## CrNi6Sb [P4/mmm], manganese on the nickel site (Mn_Ni) (next to 2 Cr, 8 Ni and 2 Sb), 1/24 substitution
r2SCAN results
density of states within about 0.4 eV of the Fermi level: 0.869 states/eV per atom
spin polarisation near the Fermi level: 17.15 %
net spin moment of the cell: 24.12 μB
largest spin moment on one atom: 3.646 μB

## 4Hb-TaSe2, phosphorus on the selenium site (P_Se) (site 1 of 2), 1/24 substitution
r²SCAN+D3(BJ) results
density of states within about 0.4 eV of the Fermi level: 0.520 states/eV per atom

## Y2IrAl3 [P6_3/mmc]
r²SCAN+SOC results
density of states within about 0.4 eV of the Fermi level: 0.499 states/eV per atom

## TiVWFe9 [R3m]
r2SCAN results
remark: doubtful
density of states within about 0.4 eV of the Fermi level: 0.946 states/eV per atom
spin polarisation near the Fermi level: -77.35 %
largest spin moment on one atom: 2.160 μB

## Pt2AuZn7 [P3m1], aluminum on the platinum site (Al_Pt) (8-fold site), 1/6 substitution
PBEsol results
remark: doubtful
density of states within about 0.4 eV of the Fermi level: 0.290 states/eV per atom

## MoPtNi2 [Pnma], neutral molybdenum-on-nickel antisite (Mo_Ni) (site 2 of 2), 32-atom simulation cell
HSEsol results
density of states within about 0.4 eV of the Fermi level: 0.492 states/eV per atom

## Co2B [I4/mcm], nickel on the cobalt site (Ni_Co), 1/16 substitution
PBEsol results
density of states within about 0.4 eV of the Fermi level: 1.042 states/eV per atom
spin polarisation near the Fermi level: -46.60 %
net spin moment of the cell: 13.74 μB
largest spin moment on one atom: 1.020 μB

## Y6AsSe5 [C2/m], neutral selenium vacancy defect (v_Se) (site 2 of 3), 36-atom simulation cell
PBEsol results
density of states within about 0.4 eV of the Fermi level: 0.467 states/eV per atom

## TaNbN [P-3m1]
HSE06 results
density of states within about 0.4 eV of the Fermi level: 0.360 states/eV per atom

## SnGe11 [C222]
PBEsol results
density of states within about 0.4 eV of the Fermi level: 0.058 states/eV per atom

## Hf6SiBi2 [P31m], neutral bismuth vacancy defect (v_Bi), 27-atom simulation cell
OFR2 results
density of states within about 0.4 eV of the Fermi level: 0.600 states/eV per atom

## ZrPt5As [P4/mmm], neutral platinum-on-zirconium antisite (Pt_Zr), 28-atom simulation cell
r2SCAN results
density of states within about 0.4 eV of the Fermi level: 0.411 states/eV per atom

## Mn3Fe2Ge3 [P6_3/mcm], osmium on the iron site (Os_Fe), 1/8 substitution
HSE06 results
density of states within about 0.4 eV of the Fermi level: 0.314 states/eV per atom
spin polarisation near the Fermi level: -6.86 %
net spin moment of the cell: 64.58 μB
largest spin moment on one atom: 4.021 μB

## Si3CGe2 [P3m1]
PBEsol results
density of states within about 0.4 eV of the Fermi level: 0.148 states/eV per atom

## SrBiAs [C2/c], barium on the strontium site (Ba_Sr), 1/10 substitution
rev-vdW-DF2 results
remark: doubtful
density of states within about 0.4 eV of the Fermi level: 0.332 states/eV per atom

## Ir29PtAl6 [Cmmm]
r2SCAN results
density of states within about 0.4 eV of the Fermi level: 0.815 states/eV per atom

## Ca2Pd3AuSi4 [P-4m2], neutral Pd vacancy (site 1 of 3), 40-atom cell
vdW-DF3-opt1 results
density of states within about 0.4 eV of the Fermi level: 0.470 states/eV per atom

## Ti5V3O16 [P1]
PBEsol results
density of states within about 0.4 eV of the Fermi level: 0.283 states/eV per atom
spin polarisation near the Fermi level: 77.54 %
largest spin moment on one atom: 0.914 μB
energy of mixing from TiO2 and VO2 in the Pbca structure: 17.09 meV/atom

## PdCu6Zn [P-6m2], cadmium on the palladium site (Cd_Pd), 1/6 substitution
r²SCAN+rVV10 results
density of states within about 0.4 eV of the Fermi level: 0.311 states/eV per atom

## HfTi5Nb2N8 [I4/mmm], molybdenum on the titanium site (Mo_Ti) (site 1 of 2), 1/10 substitution
HSE06 results
density of states within about 0.4 eV of the Fermi level: 0.324 states/eV per atom

## Hf2ZrNbN4 [Pmm2], neutral N vacancy (site 4 of 4), 32-atom cell
MS1 results
density of states within about 0.4 eV of the Fermi level: 0.345 states/eV per atom

## ZrCuAl2 [C2/m], neutral Zr vacancy (20-fold site), 36-atom cell
HSE06 results
density of states within about 0.4 eV of the Fermi level: 0.255 states/eV per atom

## Ba3Ga2 [P4/mbm], neutral barium vacancy defect (v_Ba) (15-fold site), 40-atom simulation cell
r2SCAN results
density of states within about 0.4 eV of the Fermi level: 1.107 states/eV per atom

## V2MoSi [P4_2/mmc], neutral silicon vacancy defect (Va_Si), 32-atom simulation cell
r2SCAN results
remark: doubtful: the average over energy may be far from the value at the Fermi level itself, and can even change the other way
density of states within about 0.4 eV of the Fermi level: 0.876 states/eV per atom